{"compound": "Ti2TaNbN4", "space_group": "P2/m", "system": "at 8 GPa", "method": "DFT-PBE", "calculated band gap [eV]": 0.0}
{"compound": "LaNi2Si3", "space_group": "P6/mmm, #191", "system": "+0.8% isotropic strain within the (0001) plane", "method": "DFT-PBEsol", "calculated band gap [eV]": 0.0}
{"compound": "CsNa5S6", "space_group": "Amm2", "method": "HSE06@PBE", "calculated band gap [eV]": 1.8}
{"compound": "AlPO4", "space_group": "P-421m", "measured": "AlPO4 (phase not stated): optical gap 8.1 eV", "method": "HSE06@PBE", "calculated band gap [eV]": 5.8}
{"compound": "15R-ZnS", "system": "R3m starting geometry (form 2)", "measured": "ZnS (phase not stated): band gap 3.54 eV (298 K)", "method": "DFT-HSE06", "calculated band gap [eV]": 3.3}
{"compound": "normal spinel Fe2TiO4", "measured": "band gap 2.2 eV", "method": "DFT-r2SCAN", "calculated band gap [eV]": 0.0}
{"compound": "LaLuTa2O8", "space_group": "C2", "system": "-3.6% biaxial strain in the (100) plane, other dimensions held", "method": "DFT-PBE", "calculated band gap [eV]": 4.0}
{"compound": "AlBNAs", "space_group": "Cm, #8", "system": "keeping the AlBNP lattice", "method": "rev-vdW-DF2", "calculated band gap [eV]": 0.0}
{"compound": "Rb2Pd3Se4", "space_group": "Fddd, #70", "method": "PBEsol0", "calculated band gap [eV]": 2.5}
{"compound": "ScAlO3", "space_group": "R3c, #161", "method": "DFT-PBE", "calculated band gap [eV]": 4.7}
{"compound": "ScAl3O6", "space_group": "R3, #146", "system": "uniaxial [0001] strain of +3.6%", "method": "DFT-PBEsol", "calculated band gap [eV]": 5.1}
{"compound": "CaPb3", "space_group": "Pm-3m, #221", "system": "keeping the LaPb3 lattice", "measured": "unstrained CaPb3 (L1_2, Pm-3m): band gap 0 eV (a metal, no gap)", "method": "DFT (LDA)", "calculated band gap [eV]": 0.0}